First-principles data

## 1T-niobium diselenide [P3̄m1], uniaxially strained by -2.4% along [11̄00]
PBEsol+DMFT results
largest long-lived d-shell local moment in the paramagnetic state: 0.153 μB
maximum instantaneous local moment of a d shell: 1.705 μB
effective mass enhancement: 1.113

## Hf₃Se₈Zr [R3̄m]
rev-vdW-DF2 results
strong-absorption onset (α = 10 μm⁻¹): 1.448 eV
reflectivity at 589 nm: 54.12 %
589 nm refractive index: 2.753
k at 589 nm: 3.149
193 nm refractive index: 1.851
k at 193 nm: 2.067